[r²SCAN] zincochromite (zinc chromite): largest atomic moment = 2.40 μB, magnetisation = 0.00 T, lead of parallel spins over the best other order = -38 meV per magnetic atom
[HSE06] Ag8Mn7ThF48 (P-1) (remark: the magnetic order is undecided): largest atomic moment = 2.50 μB, magnetisation = 0.16 T, lead of parallel spins over the best other order = -2 meV per magnetic atom
[r²SCAN] ScMn2 (Cmcm): largest atomic moment = 3.37 μB, magnetisation = 0.01 T, size of the spin polarisation at Fermi level = 25 %
[r²SCAN] spinel tricobalt tetroxide: largest atomic moment = 2.34 μB, magnetisation = 0.00 T, lead of parallel spins over the best other order = -21.6 meV per magnetic atom [experiment: ordered moment 3.25 μB (for Co, 4.2 K, Co2+ site)]
[HSE06] Gd2Zr2O7 (gadolinium zirconate) (Fd-3m): largest atomic moment = 6.87 μB, magnetisation = 0.00 T, lead of parallel spins over the best other order = -1 meV per magnetic atom
[r2SCAN+rVV10] Mg2FeRu(P2O7)2 (P-1) (remark: the magnetic order is undecided): largest atomic moment = 3.32 μB, magnetisation = 0.00 T, lead of parallel spins over the best other order = -1 meV per magnetic atom
[r²SCAN] Y2CoSi (P63/mmc) (remark: the magnetic order is undecided): largest atomic moment = 0.77 μB, magnetisation = 0.02 T, size of the spin polarisation at Fermi level = 1 %, lead of parallel spins over the best other order = 2 meV per magnetic atom
[r²SCAN] Li4CaGd2Al2N6 (C2/m) (remark: the magnetic order is undecided): largest atomic moment = 6.89 μB, magnetisation = 0.00 T, lead of parallel spins over the best other order = -0.4 meV per magnetic atom
[r²SCAN] VW4Sb (P4/nmm): largest atomic moment = 1.14 μB, magnetisation = 0.00 T, size of the spin polarisation at Fermi level = 0.00 %, lead of parallel spins over the best other order = -10 meV per magnetic atom
[r²SCAN] MnFe3GeTe2 (P63/mmc) (remark: the magnetic order is undecided): largest atomic moment = 4.30 μB, magnetisation = 0.29 T, size of the spin polarisation at Fermi level = 10 %, lead of parallel spins over the best other order = -5 meV per magnetic atom
[r2SCAN+U] Ba3Fe2O8 (C2/m): largest atomic moment = 2.35 μB, magnetisation = 0.00 T, lead of parallel spins over the best other order = -3 meV per magnetic atom
[r²SCAN] Sc2TiTa2N5 (R-3m) (remark: the magnetic order is undecided): largest atomic moment = 0.50 μB, magnetisation = 0.09 T, size of the spin polarisation at Fermi level = 38 %, lead of parallel spins over the best other order = 1 meV per magnetic atom